Simulation summary

O interstitial in a TiN(001)/monoclinic ZrO2(010)/TiN(001) stack, embedded 4.1 Å in the electrode at interface 1, 9.2×10¹³ cm⁻² / LAK (remark: one site in one model; the defect moves or rebonds away from this site; only metastable here; not checked against measurements) / formation energy at the metal gate Fermi level, chemical potential from O2 molecules 1.64 eV
F on O's site in a stack of monoclinic HfO2(010) between TiN(001) electrodes with 3.7 more O per nm², 10.0 Å from the electrode's outer plane at interface 1, in the monoclinic HfO2, at a site bonded to 3 Hf, 9.4×10¹³ per cm² / HSE (remark: one site in one model; includes a wider rearrangement of the stack; not checked against measurements) / E^f at EF of the metal electrode, vs. F2 and O2 molecules 0.08 eV